RuCoNiAl (No. 216), (110) slab, slab thickness = 4.1 Å / PBEsol / density of states within about 0.2 eV of the Fermi energy: 1.345 states/eV per atom / spin polarization near EF: -26.56 % / highest spin magnetic moment among all atomic sites: 1.526 Bohr magnetons
BaCu2PAs (No. 107), (100) slab, slab thickness = 6.1 Å / WC (remark: doubtful) / density of states within about 0.2 eV of the Fermi energy: 0.627 states/eV per atom
hexagonal ReB2, (10-10) slab, slab thickness = 7.6 Å / PBE / density of states within about 0.2 eV of the Fermi energy: 0.309 states/eV per atom
NiCo2SiGe (P3m1), (11-20) surface, 7.6 Å film / PBEsol / density of states within about 0.2 eV of the Fermi energy: 1.015 states/eV per atom
Fe2Co (No. 69), (010) slab, slab thickness = 10.1 Å / PW91 / density of states within about 0.2 eV of the Fermi energy: 0.784 states/eV per atom / spin polarization near EF: -54.72 % / highest spin magnetic moment among all atomic sites: 2.773 Bohr magnetons
LaAlGe (No. 109), (110) slab, slab thickness = 6.2 Å / PBEsol / density of states within about 0.2 eV of the Fermi energy: 0.409 states/eV per atom
C49 ZrSi2 / LDA / density of states within about 0.2 eV of the Fermi energy: 0.238 states/eV per atom
WMo3N2 (No. 44), (100) slab, slab thickness = 6.3 Å / PBEsol (remark: doubtful) / density of states within about 0.2 eV of the Fermi energy: 0.668 states/eV per atom
Zn3Ge (No. 139), (100) slab, slab thickness = 4.0 Å / PBE (remark: doubtful) / density of states within about 0.2 eV of the Fermi energy: 0.522 states/eV per atom
Cu (Fm-3m), (111) surface, 12.6 Å film / PBEsol / density of states within about 0.2 eV of the Fermi energy: 0.303 states/eV per atom
β-FeB (Pnma), (001) surface, 4.0 Å film / PBE / density of states within about 0.2 eV of the Fermi energy: 0.371 states/eV per atom / spin polarization near EF: -42.01 % / highest spin magnetic moment among all atomic sites: 2.345 Bohr magnetons
rock-salt VC (No. 225), (001) slab, slab thickness = 16.5 Å / r2SCAN / density of states within about 0.2 eV of the Fermi energy: 0.560 states/eV per atom
Be2Cr (No. 194), (10-10) slab, slab thickness = 3.6 Å / LDA (remark: doubtful) / density of states within about 0.2 eV of the Fermi energy: 0.719 states/eV per atom
SnSi, (100) film, about 11 Å thick, with In for the outermost Si / PBE (remark: doubtful) / density of states within about 0.2 eV of the Fermi energy: 0.484 states/eV per atom
CdO (No. 225) / PBEsol / density of states within about 0.2 eV of the Fermi energy: 0.229 states/eV per atom / average Fermi velocity: 2.354 10⁵ m/s
NiIn2 (I4/mcm), (101) surface, 8.4 Å film / PBEsol (remark: doubtful) / density of states within about 0.2 eV of the Fermi energy: 0.631 states/eV per atom